We ran r²SCAN ΔSCF on r²SCAN+rVV10 geometries on an F atom (in F2N; bonded to N; F-N 1.44 Å) of reacted NF3 (split into F2N (on N) and F (on Hf)) on aminated monoclinic HfO₂(001) slab with 3.8 NH₂ and 3.8 OH per nm², both in bridge sites (at a coverage of 0.95/nm²) (remark: its lab check passed, but had no case like this; the surface is metastable, as it has a lower form; other products may be lower; less sure, as electrons probably drifted into a level that the hole pulls down) and found that its core-level F 1s binding energy (from the vacuum level of the adsorbate-free surface, calibrated to one measured line) is 691.20 eV. We ran r²SCAN ΔSCF on r²SCAN+rVV10 geometries on an F atom (in CF2; bonded to C; one of 2 alike) of reacted CF2 (inserted into a surface Si-Si bond) on Si(100)-(2×1), with one F on each dimer atom (coverage 0.85 per nm²) (remark: other products may be lower) and found that its core-level F 1s binding energy (from the vacuum level of the adsorbate-free surface, calibrated to one measured line) is 692.12 eV.